Simulation summary

With Boltzmann transport at a constant relaxation time (r2SCAN's bands fitted to HSE06's, with spin-orbit coupling), we obtain for tetragonal H1 Li1 (P42/mnm) (temperature: 600, bands: hse06, doping: 20) a p-type Seebeck coefficient S (CRTA, p = 10²⁰ cm⁻³, T = 600 K) of 316 μV/K, a p-type conductivity mass at 600 K and a doping level of 10²⁰ cm⁻³ of 1.65 m0, a Nv*K* for holes (p = 10²⁰ cm⁻³, T = 600 K) of 2.1, a maximum p-type power factor at 600 K (τ = 10 fs) of 36.3 μW/(cm K²), a peak thermoelectric power factor (PF) for holes along the most favourable axis at 600 K with a constant relaxation time of 10 fs of 42.7 μW/(cm K²) and a peak σS² along the most favourable axis relative to σS² along the least favourable axis at equal p-type doping (600 K) of 1.8.
Calculations on NaLi3H4 (Cmmm) (temperature: 600, bands: hse06, doping: 20) with Boltzmann transport at a constant relaxation time (r2SCAN's bands fitted to HSE06's, with spin-orbit coupling) yield a p-type Seebeck coefficient S (CRTA, p = 10²⁰ cm⁻³, T = 600 K) of 381 μV/K, a p-type conductivity mass at 600 K and a doping level of 10²⁰ cm⁻³ of 0.79 m0, a Nv*K* for holes (p = 10²⁰ cm⁻³, T = 600 K) of 13.6, a maximum p-type power factor at 600 K (τ = 10 fs) of 127.3 μW/(cm K²), a peak thermoelectric power factor (PF) for holes along the most favourable axis at 600 K with a constant relaxation time of 10 fs of 142.7 μW/(cm K²) and a peak σS² along the most favourable axis relative to σS² along the least favourable axis at equal p-type doping (600 K) of 1.2.